DFT results

[HSE] Sr3Ca2YAlSn5O18 (space group P2_1/m, monoclinic): calculated density = 6.04 g cm⁻³, energy relative to competing phases = 95 meV/atom
[r²SCAN] CaMnSb3 (space group Pbcm, orthorhombic): calculated density = 5.93 g cm⁻³, energy relative to competing phases = 61 meV/atom, energy of cohesion = 3.09 eV/atom, density of states at the Fermi level = 0.23 per eV per atom
[HSE] KMg2ScSe2S2 (space group P-3m1, trigonal): calculated smallest valence-to-conduction band separation at the same k-point = 3.11 eV
[B3LYP, of the electrons alone, at long wavelengths] Li5Al3B2Te10 (space group P1): birefringence Δn = 0.202, refraction index = 2.264